At the RPBE on rescaled r2SCAN geometries level, F bound to a monovacancy in palladium in Fm-3m (remark: not checked against measurements; run without spin, though r2SCAN would give the crystal moments) shows a log10 of the vacancies per host atom needed to trap half of the F (100 °C) of -32.0, a log10 of the vacancies per host atom needed to trap half of the F (400 °C) of -18.7 and a log10 of the vacancies per host atom needed to trap half of the F (800 °C) of -12.5.
According to r2SCAN meta-GGA, F trapped at a vacancy of C in HfC in Fm-3m (remark: not checked against measurements) has a log10 of the vacancies per host atom needed to trap half of the F (100 °C) of -66.3, a log10 of the vacancies per host atom needed to trap half of the F (400 °C) of -36.4 and a log10 of the vacancies per host atom needed to trap half of the F (800 °C) of -22.5.
According to r2SCAN meta-GGA, one F atom captured by the Ta monovacancy in Ta2AlC in P63/mmc (remark: not checked against measurements) has a log10 of the vacancies per host atom needed to trap half of the F (100 °C) of -12.6, a log10 of the vacancies per host atom needed to trap half of the F (400 °C) of -7.2 and a log10 of the vacancies per host atom needed to trap half of the F (800 °C) of -4.7.
At the r2SCAN+rVV10 on rescaled r2SCAN geometries level, one F atom captured by the Si monovacancy in tungsten silicide in I4/mmm (remark: not checked against measurements) shows a log10 of the vacancies per host atom needed to trap half of the F (100 °C) of -59.4, a log10 of the vacancies per host atom needed to trap half of the F (400 °C) of -33.0 and a log10 of the vacancies per host atom needed to trap half of the F (800 °C) of -20.7.